Simulation summary

According to GGA-PBEsol, CoNi7Si2Ge2 (Pm, no. 6) ((010) biaxial strain, ε = +1%) has a DOS within ~0.4 eV of EF of 0.461 states/eV per atom, an E_strained − E_unstrained of 1.705 meV per atom and a mean biaxial stress (tension positive) of 2.482 GPa.